Simulation summary

Formula  Space group  Method  Result
Ge10O17  P1  r²SCAN  density 5.51 g/cm³; cohesive energy 4.86 eV/atom
MgCd3O4  Pmn21  HSE06  calculated least direct gap 1.94 eV; calculated band gap with spin-orbit coupling 1.94 eV
KCuAu4  Cmmm  r²SCAN  shear modulus 31 GPa; Young's modulus 83 GPa
Rb9Cu9W2S13  P2_1  HSE06  calculated least direct gap 0.39 eV